Calculated properties

Formula	Space group	Theory	Remark	E_form [eV atom⁻¹]
CuIn2PSe2	I-4m2	SCAN+rVV10	-	-0.43
PdTl2Br6	Fm-3m	DFT (r2SCAN)	-	-0.79
Mg2In	Pmmn	AM05+SOC	doubtful: it includes the strain energy of another functional's geometry	-0.09
Zr3TiN4	Pmm2	AM05	doubtful: it includes the strain energy of another functional's geometry	-1.96
Ti4GaB2S	P-6m2	MACE-MPA-0 (machine-learned potential)	-	-0.78
CdHfSb	P4/nmm	PET-OMat-S (machine-learned potential)	-	-0.27
Ru3NiSi2	P-4m2	DFT (PBEsol)	-	-0.19
HfNiCu	I4mm	MACE-MPA-0 (machine-learned potential)	-	-0.37
Cd6TeS5	Cm	PET-OMat-S+D3(BJ) (machine-learned potential)	-	-0.50
PbSi7	Cmm2	DFT (LDA)	doubtful: it includes the strain energy of another functional's geometry	0.24
TaHfMoS6	P3m1	rVV10	-	-1.15
Mn3Ni	Pm-3m	optB88-vdW	doubtful: it includes the strain energy of another functional's geometry	0.01
SnSi11	Pmm2	DFT (PBEsol)	-	0.04
Pb5S4Se	I4/mmm	DFT (PBEsol)	-	-0.55
LaAl2SiSn	P3m1	N12	-	-0.32
B2NP	Pmn2_1	DFT (r2SCAN)	-	-0.39
HfZrPtN	P-6m2	LAK	-	-1.31
Be2Ti	P6/mmm	RPA@r²SCAN	-	-0.16
V2MoPd	P4/nmm	MACE-MPA-0 (machine-learned potential)	-	-0.18
KSrHgSb	F-43m	DFT (r2SCAN)	-	-0.77
Heusler MnIr2Ga	-	DFT (r2SCAN)	-	-0.50
CuGaSn	F-43m	r²SCAN+rVV10	-	-0.01
Ca3BSbO3	P6_3/mmc	DFT (LDA)	doubtful: it includes the strain energy of another functional's geometry	-2.64
SrMg2Zn2	C2/m	DFT (PBEsol)	-	-0.12